DFT results

At the r²SCAN with HSE06's shift level, amorphous Ge24Se29Te27S20 (remark: a learned potential made the glass; this method failed a lab check: Tauc gap, between like materials) shows a calculated Tauc optical gap of 1.155 eV. At the r²SCAN with HSE06's shift level, amorphous germanium-arsenic-tellurium-selenium (28 at.% Ge, 27 at.% As, 20 at.% Te and 25 at.% Se) (remark: a learned potential made the glass; this method failed a lab check: Tauc gap, between like materials) shows a calculated Tauc optical gap of 0.864 eV.